DFT-r2SCAN run on Li4CaMg2Ge2N6 (P-1) finished: formation enthalpy = -0.71 eV per atom
DFT-r2SCAN run on Sc5Pd4Pt5ZnSn4 (#44) finished: formation enthalpy = -0.95 eV per atom
r²SCAN+rVV10 run on Ba4P2S (#122) finished: formation enthalpy = -1.63 eV per atom
DFT-r2SCAN run on Sc2Tc (I4/mmm) finished: formation enthalpy = -0.20 eV per atom
DFT-r2SCAN run on LaTiSbO6 (#149) finished: formation enthalpy = -2.84 eV per atom
DFT-r2SCAN run on WO3 (#146) finished: formation enthalpy = -2.28 eV per atom; vs experiment: WO3 (P21/c): formation enthalpy = -195.7 kcal/mol (298 K)
r²SCAN+D4 run on SbAsOSeS (#14) finished: formation enthalpy = -0.58 eV per atom
r²SCAN+D4 run on Rh2TiTe7 (#59) finished: formation enthalpy = -0.47 eV per atom
DFT-r2SCAN run on Mg2Hf4N (#164) finished: formation enthalpy = -0.54 eV per atom
r²SCAN+U run on Li2MnSc2O5 (#12) finished: formation enthalpy = -3.02 eV per atom
DFT-r2SCAN run on AcMo6Se8 (#148) finished: formation enthalpy = -0.91 eV per atom
DFT-r2SCAN run on MoReOsC (P3m1) finished: formation enthalpy = -0.06 eV per atom
DFT-r2SCAN run on Y4N2SF2 (#166) finished: formation enthalpy = -2.66 eV per atom
r²SCAN+rVV10 run on Cs2SnGeS4 (P21/c) finished: formation enthalpy = -0.94 eV per atom
DFT-r2SCAN run on Ti4Ru7As6 (Im-3m) finished: formation enthalpy = -0.58 eV per atom
DFT-r2SCAN run on W5Si6 (#139) finished: formation enthalpy = -0.24 eV per atom